First-principles data

Calculations on CsMgRhCl6 (P312, No. 149) with r2SCAN+D3(BJ) yield an E_form of -1.67 eV per atom. Calculations on Mg2B (P-3m1, No. 164) with OFR2 yield an E_form of -0.07 eV per atom. Calculations on In2AlGaS4 (Cm, No. 8) with r2SCAN yield an E_form of -0.82 eV per atom. With r2SCAN+rVV10, we obtain for NaCd2InSe3S (Cm) an E_form of -0.86 eV per atom. With LDA, we obtain for Cu5Al (Cmmm, No. 65) (remark: doubtful: it includes the strain energy of another functional's geometry) an E_form of -0.13 eV per atom. Calculations on Sr2GaSi (Amm2, No. 38) with LDA yield an E_form of -0.51 eV per atom. With r2SCAN+rVV10, we obtain for Sn3Si3N8 (R-3m) an E_form of -0.48 eV per atom. With r2SCAN, we obtain for Cd2BeZnS3Se (Pm, No. 6) an E_form of -0.86 eV per atom. Calculations on antiperovskite Lu3InN with BEEF-vdW yield an E_form of -0.92 eV per atom. With PBEsol, we obtain for LiIrS2 (P-3m1, No. 164) an E_form of -0.80 eV per atom. Calculations on Sc5GaN6 (Cm, No. 8) with r2SCAN yield an E_form of -1.61 eV per atom. Calculations on Ti2ZrVGe2 (P-4m2, No. 115) with LDA yield an E_form of -0.55 eV per atom. With AM05, we obtain for MgCd4Se3Te2 (R3m, No. 160) an E_form of -0.58 eV per atom. Calculations on MgHgSi2P4 (I-4, No. 82) with HSE06 yield an E_form of -0.32 eV per atom. With PBEsol, we obtain for ZnAu2GeS2Se2 (C2, No. 5) an E_form of -0.29 eV per atom. Calculations on KInS2 (R-3m, No. 166) with r2SCAN yield an E_form of -1.13 eV per atom.